| crystal | symmetry | system | method | centre-to-centre vertical distance between the film's highest and lowest atoms other than hydrogen [Å] | d_min (non-H atoms only) [Å] |
|---|---|---|---|---|---|
| SnGe (tin germanide) | P63mc | (10-10) surface plane, 3.7 Å film, hydrogen-capped | LDA | 1.194 | 2.584 |
| Ge(001) | - | 11.5 Å film, hydrogen-capped | PBE | 9.966 | 2.473 |